Computed values

r²SCAN+rVV10 run on Al4Sb3As [P-43m], interstitial O, an ordered alloy finished: O–Al nearest-neighbour bond length for charge +1 = 1.80 Å, O–Al nearest-neighbour bond length for charge 0 = 1.78 Å, O–Al nearest-neighbour bond length for charge -1 = 1.83 Å, O–Al nearest-neighbour bond length for charge -2 = 1.86 Å
DD-RSH-CAM run on AlGaSb2 [P-4m2], Sb-site O (OSb), ordered phase of the alloy finished: O–Al nearest-neighbour bond length for charge +1 = 1.73 Å, off-center displacement of O (charge state +1) = 0.95 Å, O–Al nearest-neighbour bond length for charge -1 = 1.72 Å, off-center displacement of O (charge state -1) = 1.26 Å